When the reaction O-H* + O-GaCl2* → (O)2GaCl* + HCl (later ligand exchange; following O-H* + GaCl3 → O-GaCl2* + HCl; the grafted Ga is bonded to one O and one OH of the surface) on amorphous SiO<sub>2</sub> surface with 4.1 OH groups per square nanometer (1.45 nm² supercell) is calculated with transition-state theory on r2SCAN+rVV10 (remark: this method missed its lab check on barriers; one patch of a glass that a learned potential made; the products lie above the transition state), the log₁₀ k at 100 °C (barrier crossing, k in s⁻¹) is -5.1, the log₁₀ k at 200 °C (barrier crossing, k in s⁻¹) is -1.2, the log₁₀ k at 300 °C (barrier crossing, k in s⁻¹) is 1.3 and the log₁₀ k at 400 °C (barrier crossing, k in s⁻¹) is 3.1.